Calculated properties

Compound & Case & Method & Cl-Hf distance at the transition state (a bond that the reaction forms) [Å] & H-F distance at the transition state (a bond that the reaction forms) [Å] & H-Cl distance at the transition state (a bond that the reaction breaks) [Å] & F-Hf distance at the transition state (a bond that the reaction breaks) [Å] & Lower bound on the transition state's imaginary frequency [cm-1] \\
\hline
HfF$_4$ surface with ($\bar{1}$11) orientation & ligand transfer F* + HCl → Cl* + HF, which hands Cl to a top Hf atom (originally bonded to 6 F), simulation cell with a 1.78 nm² cross-section parallel to the surface & r2SCAN+rVV10 & 2.63 & 1.28 & 1.45 & 2.05 & 307 \\